DFT results

| Crystal | Symmetry | Case | Theory | Result |
|---|---|---|---|---|
| SrSnSi3O9(0001) surface | P-6c2, no. 188 | half a plane of SrSn termination above 3 O | r²SCAN | outer atoms move out from slab middle (Sr) -0.69 Å; outer atoms move out from slab middle (Sn) 0.06 Å |
| ordered Hf0.5Zr0.5O2(211) surface | P4/nbm, no. 125 | O (out of HfZrO2) termination above half a plane of O, half a plane of O, HfZrO (out of HfZrO2) and HfZrO2 | r²SCAN | outer atoms move out from slab middle (O) 0.01 Å |
| rhombohedral perovskite LaCuO3(10-11) surface | - | half a plane of LaO termination above O | r²SCAN | outer atoms move out from slab middle (La) -0.12 Å; outer atoms move out from slab middle (O) -0.18 Å |
| Pd6Te | R-3m | (10-11) surface, ending in half a plane of Te over Pd | r²SCAN | outer atoms move out from slab middle (Te) -0.28 Å |